Computed values

Q: What does PBEsol give for Ba3V2O8 (R-3m) (+1.5% uniaxial strain along [1-100], other dimensions held)?
A: The strain energy is 1.163 meV atom⁻¹ and the stress along the uniaxial loading direction (positive for tension) is 1.573 GPa.

Q: What does PBEsol give for AsB₂P (I4̄2d) (under biaxial strain of +1.6% in the (100) plane, other dimensions fixed)?
A: The strain energy is 7.417 meV atom⁻¹ and the average in-plane stress (tensile positive) is 5.812 GPa.

Q: What does r2SCAN give for In5P2As2Sb (Cm) (+1.6% uniaxial strain along [100])?
A: The strain energy is 2.071 meV atom⁻¹ and the stress along the uniaxial loading direction (positive for tension) is 1.451 GPa.

Q: What does SOGGA give for CSi₆Sn (Pm) (biaxial ε_∥ = -1.5%, (100) plane)?
A: The strain energy is 6.063 meV atom⁻¹ and the average in-plane stress (tensile positive) is -3.613 GPa.

Q: What does PBEsol give for Mg₂SeTe₃Zn₂ (R3m) (+2% axial strain along [112̄0] at fixed cross-section)?
A: The strain energy is 2.569 meV atom⁻¹ and the stress along the uniaxial loading direction (positive for tension) is 1.408 GPa.

Task: estimate the HSE06 result for Al₃InSe₄ (Pm3̄m) (+1.6% strain applied along the [110] axis).
Answer: strain energy 0.789 meV atom⁻¹ and stress along the uniaxial loading direction (positive for tension) 0.882 GPa

Q: What does r2SCAN give for CdMgSSe (R3m) (biaxial ε_∥ = -1.5%, (0001) plane)?
A: The strain energy is 3.758 meV atom⁻¹ and the average in-plane stress (tensile positive) is -1.477 GPa.

Task: estimate the CHGNet 0.3.0 (machine-learned potential) result for Ba₂GaNbO₆ (Fm3̄m) (biaxial ε_∥ = -1.5%, (111) plane).
Answer: strain energy 5.222 meV atom⁻¹ and average in-plane stress (tensile positive) -4.185 GPa

Task: estimate the PET-OMat-S (machine-learned potential) result for BGa₂P₃ (P3m1) (biaxial ε_∥ = -0.75%, (0001) plane).
Answer: strain energy 1.208 meV atom⁻¹ and average in-plane stress (tensile positive) -1.504 GPa

Task: estimate the PBEsol result for Al₂InNP₂ (Imm2) (biaxial ε_∥ = +1.5%, (001) plane).
Answer: strain energy 3.008 meV atom⁻¹ and average in-plane stress (tensile positive) 1.792 GPa

Q: What does PBEsol give for MgSe₂Zn (R3̄m) (under biaxial strain of -3.6% in the (101̄0) plane, other dimensions fixed)?
A: The strain energy is 31.81 meV atom⁻¹ and the average in-plane stress (tensile positive) is -7.597 GPa.

Task: estimate the PBEsol result for hexagonal-diamond Ge (biaxial ε_∥ = +0.8%, (0001) plane).
Answer: strain energy 1.507 meV atom⁻¹ and average in-plane stress (tensile positive) 1.201 GPa

Task: estimate the r2SCAN result for CdMgS₂ (P4̄m2) (under biaxial strain of -3.6% in the (001) plane, other dimensions fixed).
Answer: strain energy 28.09 meV atom⁻¹ and average in-plane stress (tensile positive) -5.434 GPa

Task: estimate the AM05 result for CoGeV (P6₃/mmc) (biaxial ε_∥ = -0.8%, (0001) plane).
Answer: strain energy 2.281 meV atom⁻¹ and average in-plane stress (tensile positive) -3.697 GPa

Q: What does HSE06 give for Cu₃In₂Ni (P3̄m1) (biaxial ε_∥ = +2.4%, (101̄0) plane) (remark: doubtful)?
A: The strain energy is 5.243 meV atom⁻¹.

Task: estimate the PBEsol result for In2Al2P3As (P-4m2) (-1.5% uniaxial strain along [110]).
Answer: strain energy 1.085 meV atom⁻¹ and stress along the uniaxial loading direction (positive for tension) -0.972 GPa

Task: estimate the PET-MAD-S 1.6 (machine-learned potential) result for C₂SiTi (P3m1) (-3% strain applied along the [0001] axis).
Answer: strain energy 5.449 meV atom⁻¹ and stress along the uniaxial loading direction (positive for tension) -4.567 GPa

Q: What does PET-OMAD-S+D3(BJ) (machine-learned potential) give for SbScSe₃ (P2₁/m) (+1% strain applied along the [100] axis)?
A: The strain energy is 0.465 meV atom⁻¹ and the stress along the uniaxial loading direction (positive for tension) is 0.611 GPa.

Q: What does PBEsol give for SnSi7 (P-4m2) (-0.5% biaxial strain in the (001) plane)?
A: The strain energy is 0.533 meV atom⁻¹ and the average in-plane stress (tensile positive) is -0.757 GPa.

Task: estimate the SCAN result for PtCoO2 (R-3m) (+1.2% biaxial strain in the (0001) plane).
Answer: strain energy 4.287 meV atom⁻¹ and average in-plane stress (tensile positive) 5.801 GPa

Task: estimate the vdW-DF-C09 result for Al₂NP (R3m) (biaxial ε_∥ = -1.2%, (0001) plane).
Answer: strain energy 2.729 meV atom⁻¹ and average in-plane stress (tensile positive) -2.111 GPa

Q: What does WC give for As₄NbTa (Cm) (+1.5% strain applied along the [001] axis)?
A: The strain energy is 2.894 meV atom⁻¹ and the stress along the uniaxial loading direction (positive for tension) is 3.581 GPa.

Task: estimate the r2SCAN result for Li3Cl2At (Imm2) (+1.2% biaxial strain in the (001) plane).
Answer: strain energy 0.323 meV atom⁻¹ and average in-plane stress (tensile positive) 0.175 GPa

Task: estimate the r2SCAN result for Ga4AlP2As3 (R3m) (+3% biaxial strain in the (0001) plane).
Answer: strain energy 21.18 meV atom⁻¹ and average in-plane stress (tensile positive) 4.924 GPa

Q: What does MACE-MPA-0 (machine-learned potential) give for Mn₂N (P6₃/mmc) (under biaxial strain of +3.6% in the (0001) plane, other dimensions fixed)?
A: The strain energy is 26.53 meV atom⁻¹ and the average in-plane stress (tensile positive) is 11.94 GPa.

Task: estimate the vdW-DF3-opt1 result for Te₄TiZr (P2/m) (+3.6% shear, axes [010] and [100]).
Answer: strain energy 2.415 meV atom⁻¹ and shear stress component 0.767 GPa

Task: estimate the HSE06 result for Si2Ge3C (Imm2) (+1% biaxial strain in the (001) plane).
Answer: strain energy 2.182 meV atom⁻¹ and average in-plane stress (tensile positive) 1.936 GPa

Task: estimate the rigid-ion Morse (force field) result for O₂Zr (P4₂/nmc) (+3% strain applied along the [100] axis) (remark: doubtful).
Answer: strain energy 9.956 meV atom⁻¹ and stress along the uniaxial loading direction (positive for tension) 9.479 GPa

Task: estimate the LDA result for Na2LaBiTeS3 (Pm) (+1% uniaxial strain along [001], other dimensions held).
Answer: strain energy 0.692 meV atom⁻¹ and stress along the uniaxial loading direction (positive for tension) 0.795 GPa

Q: What does BEEF-vdW give for HgMg₄S₂Se₃ (R3m) (+2.4% shear, axes [112̄0] and [0001])?
A: The strain energy is 0.680 meV atom⁻¹ and the shear stress component is 0.346 GPa.

Task: estimate the PBEsol result for CuBiS2 (Pnma) (-0.8% uniaxial strain along [001]).
Answer: strain energy 0.246 meV atom⁻¹ and stress along the uniaxial loading direction (positive for tension) -0.461 GPa

Q: What does r2SCAN give for CGe₂Si₂Zr (Imm2) (biaxial ε_∥ = -3%, (100) plane) (remark: doubtful)?
A: The strain energy is 15.16 meV atom⁻¹.